Compound & Space group & Case & Functional & Remark & Result \\
\hline
the gas-phase dissociative electron attachment e⁻ + B(CF3)Cl2 → BCl2 + CF3⁻ & - & - & B2GP-PLYP-D3(BJ)//ωB97X-D3(BJ) & not checked against measurements & thermochemical threshold at 0 K 2.54 eV \\
AP-stacked bilayer SnS2 along the sliding path from AbC AcB to AbC BaC & - & +2% in-plane biaxial strain, sites labeled bottom to top, uppercase for anions and lowercase for cations & HSE06-D3(BJ) on r2SCAN+rVV10 geometries & not checked against measurements & change in the electrostatic potential rise from the vacuum below to the vacuum above -17.6 mV; half the magnitude of the change in 2D out-of-plane polarization on switching 0.078 pC/m \\
2×1-reconstructed Si(100) slab with both atoms of every dimer singly H-terminated & - & C atom (in C6H15O3Si; bonded to 2 H, O and C; one of 3 alike) of the adsorbed product of the step Si-H* + Si(OEt)4 → Si-Si(OEt)3* + EtOH, areal coverage of 0.85 per square nanometer & PBEsol ΔSCF on r2SCAN+rVV10 geometries & not checked against measurements; the product may have lower forms & core-level C 1s binding-energy shift (relative to C bonded to 2 H, O and C in gaseous Si(OEt)4) -0.99 eV \\
clean Ru(0001) & - & reaction [C5H7O2]* + Ru(PhEt)(Et-chd) → [C5H7O2]Ru(PhEt)* + Et-chd (Ru(PhEt)(Et-chd) = (1-ethyl-1,4-cyclohexadiene)(ethylbenzene)ruthenium) at a full inhibitor layer of acetylacetone (enol) (bound by Hacac → C5H7O2* + ½ H2; 2.5 per nm²), 1.57 nm² supercell & optB88-vdW//r2SCAN+rVV10 & not checked against measurements & ΔE_rxn (separated reactants → separated products) 1.09 eV \\
conversion of the ring species cyclo[CH2CH2CH2CH2CH2CH2CH2CH]* to cyclo[CH2CH2CH2CH2CH2CH2CHCH]* with release of H* onto Cu(111) & - & - & optB88-vdW//rev-vdW-DF2 & not checked against measurements & surface reaction energy ΔE, each adsorbate in its own cell -0.21 eV \\
amorphous MoN with one Mo atom replaced by Ru & - & average over sites & DFT (r2SCAN) & a learned potential made the glass & net Bader charge of Ru 0.60 e; volume of the Bader basin of Ru 13.5 Å^3; Ru magnetic moment 0.0 μ_B; NN distance around Ru 2.05 angstrom \\
Σ51 (551)[1-10] symmetric tilt grain boundary in rock-salt ZrN & - & - & LAK + Landauer transport & the same calculation in r2SCAN missed its lab check on pure metals' clean boundaries & specific resistance 0.643 fΩ m²; ⟨R⟩, average electron reflection probability 42.2 %; areal Landauer conductance 0.6565 ×10¹⁵ S/m² \\
2-atom Cu cluster on TiN(111), with a full layer of O in the places of the next N, and H on one O in three & - & lowest in energy among the flat-lying isomers & r2SCAN+rVV10 & an idealized termination & minimum Cu–Cu distance within the cluster 2.24 angstrom; minimum distance to surface O atoms 1.92 angstrom; Q_Bader of the cluster 0.32 e; Hirshfeld-partitioned net spin moment on the supported cluster 0.0 μ_B; adhesion energy of the cluster to the support, without cluster relaxation energy (positive = attractive) 1.54 eV \\
[1-10] asymmetric tilt boundary Σ3(110)/(114) in BCC W & - & - & LAK + Landauer transport & the same calculation in r2SCAN missed its lab check & specific resistance 1.92 fΩ m²; average probability that an electron coming from the (110) grain is reflected 56.4 %; average probability that an electron coming from the (114) grain is reflected 60.3 %; areal Landauer conductance 0.3040 ×10¹⁵ S/m² \\
MoO2Cl2 on fluorinated wurtzite ZnO(10-10), surface F density 11.9 × 10¹⁴ cm⁻² & - & molecular adsorption, coverage 0.75 nm⁻² & r2SCAN+rVV10 & not checked against measurements; partly dissociated, with a bond stretched by over 18%; the surface is metastable, as it has a lower form; at best metastable, as a reacted form is lower in r2SCAN+rVV10; a bond of the surface opens & electronic adsorption energy ΔE_ads, exothermic negative -1.62 eV \\
cubic boron arsenide & F-43m & interstitial C atom (C_i), 1 × 10²⁰ cm⁻³ defects in the +1 charge state, 1 unpaired electron each, excluding scattering by free carriers & PBEsol (partly with r2SCAN force constants) + T-matrix and Boltzmann transport & the same calculation in r2SCAN missed its lab check on dopants that give free carriers; leaves out scattering by the defect's spin or reorientation; from a small supercell, whose images affect the defect strongly & average inverse relaxation time for phonon-defect scattering at 1.5 THz 1.1 ns⁻¹; average inverse relaxation time for phonon-defect scattering at 2 THz 4.6 ns⁻¹; average inverse relaxation time for phonon-defect scattering at 3 THz 67 ns⁻¹; average inverse relaxation time for phonon-defect scattering at 4 THz 97 ns⁻¹; average inverse relaxation time for phonon-defect scattering at 6 THz 41 ns⁻¹; average inverse relaxation time for phonon-defect scattering at 8 THz 38 ns⁻¹ \\
the gas-phase dissociation Al(EtCp)Me2 → Al(EtCp)Me + CH3 & - & - & PBE0-D3(BJ)//ωB97X-D3(BJ) & not checked against measurements & bond strength (BDE, 0 K) 3.16 eV \\
single missing O atom in a stack of amorphous HfO2 between two W(110) electrodes & - & 1.2 angstrom from the electrode's outer atomic plane at interface no. 1, bonding partners 1 Hf and 3 W, 8.8×10¹³ per square centimetre & DFT (r2SCAN) & one site in one model; only its sign was checked against measurements & electron injection barrier shift (positive = EWF increase) 0.08 eV \\
interstitial N2 molecule in amorphous In-Ga-Zn oxide (In:Ga:Zn = 10:1:1) & - & site adjoining a void, optimized at q = 0 to molecular N2, one N with no M–N bond, the other with a 2.32 Å bond to Zn, εF at the CBM, chemical potential from N2 gas & HSE06 (relaxed in HSE06) & a learned potential made the glass; not checked against measurements; without dispersion; one site in one model & formation energy in charge state 0 2.01 eV \\
non-polar orthorhombic (Pbcn) HfO2 with uncompensated vacancies on 6.25% of the O sites & - & stress-free, Hf32O60 cell & HSE06 on r2SCAN+rVV10 geometries & not checked against measurements & ΔE vs. Pca2_1 42.5 meV per formula unit \\
the gas-phase ion-pair formation e⁻ + SiH3(OAc) → SiH3⁺ + OAc⁻ + e⁻ & - & - & PBE0-D3(BJ)//ωB97X-D3(BJ) & not checked against measurements & thermochemical threshold at 0 K 9.77 eV \\